Q: What does r2SCAN give for LaScNi2 in R-3m?
A: The average QTAIM charge of La is 1.24 e, the average QTAIM charge of Sc is 1.34 e and the average QTAIM charge of Ni is -1.29 e.

Q: What does r2SCAN give for tetragonal ZnPdLa4 in P4/mcc?
A: The average QTAIM charge of La is 0.69 e, the average QTAIM charge of Pd is -1.49 e and the average QTAIM charge of Zn is -1.26 e.

Q: What does r²SCAN+rVV10 give for triclinic SnP2O3Cl8 in P-1?
A: The average QTAIM charge of Sn is 2.40 e, the average QTAIM charge of P is 3.39 e, the average QTAIM charge of O is -1.49 e and the average QTAIM charge of Cl is -0.59 e.

Q: What does r²SCAN+rVV10 give for monoclinic Ru2ReN10H30Cl10 in C2/m?
A: The average QTAIM charge of Ru is 1.36 e, the average QTAIM charge of Re is 1.83 e, the average QTAIM charge of N is -1.13 e, the average QTAIM charge of H is 0.43 e and the average QTAIM charge of Cl is -0.62 e.